an O vacancy with added N near the interface of amorphous SiO2 on β-Ga2O3(-201), 1.0 Å into the β-Ga2O3 from interface 1 by DFT-HSE06 (remark: one site in one model; a metastable level; this method missed its lab check) → (0/-1) charge transition level above the VBM of β-Ga2O3 1.65 eV